2H-molybdenum ditelluride [P6₃/mmc, No. 194], In_{Mo} center, In doping level: 12.5% / rev-vdW-DF2 (remark: doubtful) / net spin moment of the cell 0.128 μB / largest spin moment on one atom 0.070 μB
indium monoselenide, Pb_{In} center in a sheet, sublattice concentration 1/18 / DFT-PBE (remark: doubtful: the moment doesn't fit the electron count, so bands are partly filled on this k-mesh) / net spin moment of the cell 0.500 μB / largest spin moment on one atom 0.052 μB
Ge3Si3N8 [C2], neutral N vacancy (site 1 of 4), 28-atom cell / PBEsol+D3(BJ) (remark: doubtful: the moment doesn't fit the electron count, so bands are partly filled on this k-mesh) / net spin moment of the cell 0.845 μB / largest spin moment on one atom 0.129 μB
rhombohedral ordered K₀.₅Li₀.₅TaO₃ [R3, No. 146], W_{Ta} center (site 2 of 2), sublattice concentration 1/8 / DFT-PBE (remark: doubtful) / net spin moment of the cell 0.332 μB / largest spin moment on one atom 0.149 μB
MgIn2TiN4 [P-6m2], Cd substituting for In, 1 in 8 / DFT (LDA) (remark: doubtful) / net spin moment of the cell 0.000 μB / largest spin moment on one atom 0.000 μB
tetragonal Al₃BN₄ [P4̄2m, No. 111], Liᵢ[0] center, +2.4% biaxial strain in the (001) plane, 32-atom supercell / DFT-PBEsol / net spin moment of the cell 0.969 μB / largest spin moment on one atom 0.162 μB
hexagonal Al₂H₃P₃O₉ [P6₃/m, No. 176], Cl_{O} center (2-fold site), sublattice concentration 1/18 / RPBE / net spin moment of the cell 1 μB / largest spin moment on one atom 0.282 μB
matlockite-type SrFCl [P4/nmm, No. 129], Te_{Cl} center, sublattice concentration 1/8 / DFT (LDA) / net spin moment of the cell 1 μB / largest spin moment on one atom 0.494 μB
monoclinic Bi₂VAsO₈ [C2, No. 5], Hᵢ[0] center, calculated in a cell of 24 atoms / DFT-PBE / net spin moment of the cell 0.999 μB
rhombohedral KNbO3 [R3m], Hf substituting for Nb, 1 in 7 / DFT-PBEsol / net spin moment of the cell 0.984 μB / largest spin moment on one atom 0.063 μB
InGa5Al2N8 [I-4m2], neutral Ga vacancy (site 1 of 2), 32-atom cell / DFT-PBEsol (remark: doubtful: the moment doesn't fit the electron count, so bands are partly filled on this k-mesh) / net spin moment of the cell 1.789 μB / largest spin moment on one atom 0.373 μB
trigonal ordered Ta₀.₂₅Nb₀.₇₅SSe [P3m1, No. 156], vanadium incorporated on the Nb sublattice (site 2 of 3), sublattice concentration 1/9 / hybrid DFT (HSE06) / net spin moment of the cell 8.551 μB / largest spin moment on one atom 1.593 μB
cubic Cs₂NaAlCl₆ [Fm3̄m, No. 225], Hᵢ[0] center, calculated in a cell of 30 atoms / DFT-PBEsol / net spin moment of the cell 1 μB / largest spin moment on one atom 0.206 μB
GaAlAs2 [P3m1], Pb substituting for Al (site 3 of 3), 1 in 12 / DFT-PBE (remark: doubtful: the moment doesn't fit the electron count, so bands are partly filled on this k-mesh) / net spin moment of the cell 0.528 μB / largest spin moment on one atom 0.077 μB
hexagonal KMgAs [P6₃mc, No. 186], Sb_{Mg} center, sublattice concentration 1/8 / AM05 (remark: doubtful: the moment doesn't fit the electron count, so bands are partly filled on this k-mesh) / net spin moment of the cell 0.666 μB / largest spin moment on one atom 0.231 μB
monoclinic ordered In₀.₅Ga₀.₂₅Al₀.₂₅N [Pm, No. 6], V_{Ga}[0] center, calculated in a cell of 32 atoms / HSE06+D3(BJ) / net spin moment of the cell 3 μB / largest spin moment on one atom 0.538 μB
orthorhombic MgZnSiO₄ [Imma, No. 74], V_{Zn}[0] center, calculated in a cell of 28 atoms / DFT-PBEsol / net spin moment of the cell 1.923 μB / largest spin moment on one atom 0.195 μB
bromellite (beryllium oxide), Li_{Be} center, 6.25% Li doping, +2.4% biaxial strain in the (0001) plane / DFT-PBE (remark: doubtful: the moment doesn't fit the electron count, so bands are partly filled on this k-mesh) / net spin moment of the cell 0.864 μB / largest spin moment on one atom 0.180 μB
orthorhombic ordered AlP₀.₇₅Sb₀.₂₅ [Amm2, No. 38], Sb_{Al}[0] center (next to 2 P and 2 Sb), calculated in a cell of 32 atoms / DFT (LDA) (remark: doubtful) / net spin moment of the cell 0.000 μB
monoclinic ordered Ga₀.₅Al₁.₅NP [Pm, No. 6], V_{P}[0] center (next to 4 Al), calculated in a cell of 32 atoms / PBE+D3 (remark: doubtful) / net spin moment of the cell 0.334 μB / largest spin moment on one atom 0.076 μB
anatase-type tin dioxide [I4₁/amd, No. 141], As_{O} center, sublattice concentration 1/20 / DFT-PBE / net spin moment of the cell 1 μB / largest spin moment on one atom 0.400 μB
monoclinic CaMgCl₄ [C2/m, No. 12], O_{Cl} center (next to 1 Ca and 2 Mg), sublattice concentration 1/24 / r2SCAN+rVV10 / net spin moment of the cell 1 μB / largest spin moment on one atom 0.730 μB
monoclinic InGa₂Al₃N₆ [Cm, No. 8], V_{Ga}[0] center (site 2 of 2), calculated in a cell of 36 atoms / DFT-PBE / net spin moment of the cell 3.001 μB / largest spin moment on one atom 0.407 μB
Mg6S5Se [P3m1], Sb substituting for Se, 1 in 4 / DFT-PBE (remark: doubtful: the moment doesn't fit the electron count, so bands are partly filled on this k-mesh) / net spin moment of the cell 0.776 μB / largest spin moment on one atom 0.435 μB
orthorhombic RuAsP [Pmn2₁, No. 31], Re_{Ru} center, sublattice concentration 1/8 / DFT-PBE (remark: doubtful: the moment doesn't fit the electron count, so bands are partly filled on this k-mesh) / net spin moment of the cell 0.637 μB / largest spin moment on one atom 0.346 μB
willemite-II silicon nitride [I4̄3d, No. 220], Liᵢ[0] center, calculated in a cell of 28 atoms / mBJ (remark: doubtful) / net spin moment of the cell 0.036 μB / largest spin moment on one atom 0.001 μB
rhombohedral manganese selenide [R3̄m, No. 166], Fe_{Mn} center, sublattice concentration 1/14 / DFT-PBE / net spin moment of the cell 1 μB / largest spin moment on one atom 4.053 μB
WMoTe4 [P-3m1], V substituting for Mo, 1 in 6 / rev-vdW-DF2 (remark: doubtful: the moment doesn't fit the electron count, so bands are partly filled on this k-mesh) / net spin moment of the cell 0.577 μB / largest spin moment on one atom 0.270 μB
MnCoF4 [Cmm2], Cl substituting for F (next to 2 Co and 1 Mn), 1 in 16 / LDA+U / net spin moment of the cell 0.000 μB / largest spin moment on one atom 4.667 μB
BN, Se substituting for N in a sheet, 1 in 16 / DFT-PBEsol / net spin moment of the cell 1 μB / largest spin moment on one atom 0.089 μB
monoclinic K₂SnAs₂ [C2/c, No. 15], Sb_{Sn} center, sublattice concentration 1/6 / DFT (r2SCAN) / net spin moment of the cell 1 μB / largest spin moment on one atom 0.091 μB
orthorhombic barium chloride, Te_{Cl} center (12-fold site), Te doping level: 12.5% / DFT-PBEsol / net spin moment of the cell 1 μB / largest spin moment on one atom 0.347 μB